First-principles data

[PBEsol] Ti3Ru (space group Cmcm): bulk modulus = 160 GPa
[PBEsol] zinc tantalum oxide (ZnTa2O6) (space group C2, no. 5): bulk modulus = 109 GPa
[PET-OMat-S (machine-learned potential)] Mn-Fe-Co compound MnFeCo2 (space group P4/mmm, no. 123): bulk modulus = 159 GPa
[PBEsol] strontium manganese fluoride (SrMnF6) (space group R-3m, no. 166): bulk modulus = 62 GPa
[HSE06] CaRuC (space group P4/nmm) (remark: doubtful): bulk modulus = 64 GPa
[PBEsol] tantalum niobium nickel silicide (TaNbNi2Si2) (space group Pmn21, no. 31): bulk modulus = 230 GPa
[PET-OMat-S (machine-learned potential)] ruthenium nickel germanide (RuNiGe4) (space group I4/mcm, no. 140): bulk modulus = 123 GPa
[SevenNet-l3i5 (machine-learned potential)] Ru-Cu-Zn compound RuCuZn2 (space group R-3m, no. 166): bulk modulus = 150 GPa
[HSE06] Pd-Pb compound PdPb2 (space group I4/mcm, no. 140): bulk modulus = 73 GPa
[SevenNet-0 (machine-learned potential)] GdLuTi4Ir4 (space group Cmmm) (remark: doubtful: it relaxed to a cell whose proportions differ from the given one's by over 8%): bulk modulus = 141 GPa
[EAM (force field)] Ta-W compound Ta5W3 (space group R32, no. 155): bulk modulus = 225 GPa
[MACE-MPA-0 (machine-learned potential)] Hf2Zr2S5O (space group Cm, no. 8): bulk modulus = 74 GPa
[PET-MAD-S 1.6 (machine-learned potential)] SrCoO6At (space group P312, no. 149): bulk modulus = 99 GPa
[MEAM (force field)] Pt-Ni compound Pt8Ni (space group I4/mmm, no. 139): bulk modulus = 277 GPa
[EAM (force field)] Pt7Cu5 (space group Pmm2): bulk modulus = 202 GPa
[PET-MAD-S 1.6 (machine-learned potential)] Zr3Pt3ZnGa2 (space group Amm2): bulk modulus = 158 GPa
[PET-OMat-S (machine-learned potential)] Ga4BAs4Sb (space group R3m, no. 160): bulk modulus = 61 GPa
[r2SCAN] yttrium scandium indium carbide (YSc2InC) (space group P4/mmm, no. 123): bulk modulus = 96 GPa
[PBEsol] Sr-La-Au compound SrLa5Au6 (space group Cmmm, no. 65): bulk modulus = 69 GPa
[PBEsol] MgZn2HgSTe3 (space group Amm2): bulk modulus = 47 GPa
[PBEsol] Mg3IrCu2 (space group P-3m1): bulk modulus = 98 GPa
[r2SCAN] AgAlSSe (space group Cc, no. 9): bulk modulus = 64 GPa
[EAM (force field)] Fe-Pt-Ni compound Fe3Pt2Ni (space group P4/mmm, no. 123): bulk modulus = 154 GPa
[PBEsol] Ir-Pt-Co compound Ir2PtCo3 (space group P4/mmm, no. 123): bulk modulus = 284 GPa
[PBEsol] LiCaMgSiN3 (space group C2/m, no. 12): bulk modulus = 106 GPa
[PET-OMat-S (machine-learned potential)] magnesium hafnium arsenide (MgHfAs2) (space group R-3m, no. 166): bulk modulus = 78 GPa
[PET-OMat-S (machine-learned potential)] Sr-Rh-Zn compound SrRh3Zn2 (space group P6/mmm, no. 191): bulk modulus = 112 GPa
[PBEsol+D3(BJ)] magnesium copper iodide (MgCu2I4) (space group I-42m, no. 121): bulk modulus = 30 GPa
[rVV10] Hf4S3Se4Te (space group P3m1, no. 156): bulk modulus = 36 GPa
[PET-OMAD-S (machine-learned potential)] Sr2Ag2PBi (space group P3m1, no. 156): bulk modulus = 45 GPa
[PBEsol] Ti-W-Mn compound Ti5WMn4 (space group P4/mmm, no. 123): bulk modulus = 200 GPa
[PET-OMat-S+D3(BJ) (machine-learned potential)] Ti-Au-Tl compound TiAuTl (space group F-43m, no. 216): bulk modulus = 106 GPa